DFT results

- Y3Rh5Ga2 [P4/mbm]: DFT-r2SCAN states at the Fermi level 0.46 per eV per atom
- VGa [P4/mmm, no. 123]: DFT-r2SCAN states at the Fermi level 0.50 per eV per atom
- Rh3Zn3Sb [R-3m, no. 166]: DFT-r2SCAN states at the Fermi level 0.49 per eV per atom
- La2Pt3InGa4 [P-4m2, no. 115]: DFT-r2SCAN states at the Fermi level 0.49 per eV per atom
- BaSrSn6 [P-6m2, no. 187]: DFT-r2SCAN states at the Fermi level 0.37 per eV per atom
- Sn3As2P [I4/mmm]: DFT-r2SCAN states at the Fermi level 0.31 per eV per atom
- YZr2Zn [Immm, no. 71]: DFT-r2SCAN states at the Fermi level 0.72 per eV per atom
- RbGdCuTe3 [Cmcm, no. 63]: r2SCAN+rVV10 states at the Fermi level 0.66 per eV per atom
- Y2RuGa [P4/mmm]: DFT-r2SCAN states at the Fermi level 0.47 per eV per atom
- Sc2PtAl8 [P4/mmm, no. 123]: DFT-r2SCAN states at the Fermi level 0.29 per eV per atom
- Ti3Al [Pm-3n, no. 223]: DFT-r2SCAN states at the Fermi level 0.88 per eV per atom
- Y4BiTe2Se [P2/m, no. 10]: r2SCAN+rVV10 states at the Fermi level 0.43 per eV per atom
- Ba3Au4Zn7 [C2/m, no. 12]: DFT-r2SCAN states at the Fermi level 0.40 per eV per atom
- Y3ScIn2 [Cmmm, no. 65]: DFT-r2SCAN states at the Fermi level 0.74 per eV per atom
- CmPd3 [Pm-3m, no. 221]: DFT-r2SCAN states at the Fermi level 0.25 per eV per atom
- Hf2Co3Zn [R-3m, no. 166]: DFT-r2SCAN states at the Fermi level 0.80 per eV per atom
- V12MoAl3 [Pmmm]: DFT-r2SCAN states at the Fermi level 1.17 per eV per atom
- Ba2RhZn3 [Fmmm]: DFT-r2SCAN states at the Fermi level 0.73 per eV per atom
- Y3Cu2In [P4/mmm, no. 123]: DFT-r2SCAN states at the Fermi level 0.63 per eV per atom
- Li2Pd3P [R-3m, no. 166]: DFT-r2SCAN states at the Fermi level 0.29 per eV per atom
- BaMg9Zn3 [C2/m, no. 12]: DFT-r2SCAN states at the Fermi level 0.35 per eV per atom
- Y6Bi2As3Te [C2/m, no. 12]: r2SCAN+rVV10 states at the Fermi level 0.20 per eV per atom
- UPdPt6 [P4/mmm, no. 123]: DFT-r2SCAN states at the Fermi level 0.72 per eV per atom
- La3Pd3Ag [C2/m, no. 12]: DFT-r2SCAN states at the Fermi level 0.64 per eV per atom
- Er2Fe3Si5 [P4/mnc, no. 128]: DFT-r2SCAN states at the Fermi level 0.31 per eV per atom
- Pd7PtCu4 [P-1, no. 2]: DFT-r2SCAN states at the Fermi level 1.09 per eV per atom
- Ni3In [Pmmn, no. 59]: DFT-r2SCAN states at the Fermi level 0.87 per eV per atom
- Sr5In2Sn [I4/mcm, no. 140]: DFT-r2SCAN states at the Fermi level 0.65 per eV per atom
- TiCo3Zn2 [Cmmm, no. 65]: DFT-r2SCAN states at the Fermi level 0.29 per eV per atom
- Sr4Mn3Ge3O15 [P63/m]: r2SCAN+U states at the Fermi level 0.14 per eV per atom
- CaMg6Ga2 [P4/mmm]: DFT-r2SCAN states at the Fermi level 0.33 per eV per atom
- V3(P2O7)2 [P21/c]: r2SCAN+U states at the Fermi level 0.48 per eV per atom